DFT results

| Compound | Case | Theory | Remark | Result |
|---|---|---|---|---|
| amorphous Si<sub>3</sub>N<sub>4</sub> (4.3 NH<sub>2</sub> and 4.3 NH per nm²) with MoOF<sub>4</sub> chemisorbed at a surface N-H site as N-MoOF<sub>3</sub>* after loss of HF | reaction MoOF3* + H2 → MoHOF2* + HF, A = 1.16 nm², P = 10 Pa | transition-state theory on r2SCAN+rVV10 | not checked against measurements; its edge-sharing tetrahedra may be unusually reactive; one patch of a glass that a learned potential made; the slab has a lower form; with estimated vibrations | k<sub>B</sub> T² d ln k<sub>des</sub>/dT for the gaseous product at 250 °C 0.51 eV; log10 of the prefactor of desorption of the gaseous product in s⁻¹ at 250 °C 16.1; log10(k<sub>des</sub>/s⁻¹) of the gaseous product at 250 °C 11.2 |
| amorphous SiO<sub>2</sub> with 4.1 OH/nm² | reaction O-H* + HfCl4 → O-HfCl3* + HCl at a full inhibitor layer of trimethoxy(propyl)silane (bound by Si(nPr)(OMe)3 + H* → SiC5H13O2* + CH4O; 2.8 per nm²), A = 1.45 nm², P = 10 Pa | transition-state theory on optB88-vdW//r2SCAN+rVV10 | not checked against measurements; one patch of a glass that a learned potential made; the separated products may be too high; the slab has a lower form; with estimated vibrations | k<sub>B</sub> T² d ln k<sub>des</sub>/dT for the gaseous product at 250 °C 0.59 eV; log10(k<sub>des</sub>/s⁻¹) of the gaseous product at 250 °C 9.9 |